First-principles data

Crystal; Case; Functional; Remark; Oxygen-17 quadrupolar coupling C_Q [MHz]; Electric field gradient asymmetry parameter
low-density a-InGaZnO4 (ρ = 5.24 g/cm³); "O atom (bonded to 1 In and 3 Zn; 3.82 Å from the defect) at interstitial H (charge -1; as H on metal; nearest metals Ga at 1.6 Å, Zn at 2.4 Å, Zn at 2.4 Å, Zn at 2.8 Å and In at 3.0 Å)"; r²SCAN; "such values missed their lab check; a learned potential made the glass; usually not the lowest form at this charge"; 1.38; 0.39